1. O-vacancy defect near the interface of an amorphous La2O3 film on amorphous SiO2, distance to interface 1 = 1.8 Å, in a-La2O3, La coordination number 4: HISS (remark: one site in one model; a metastable level in HSE06; the glass itself may hold the carrier; a nearby site is lower; a lower state of another sort isn't counted; the same calculation in HSE06 missed its lab check) trap energy E_T − E_V for the +1/0 transition, with respect to the a-La2O3 valence band 4.72 eV